Simulation summary

Task: estimate the r²SCAN result for Dy2O2(CN2) in P-3m1.
Answer: atomic volume 13.8 Å³ per atom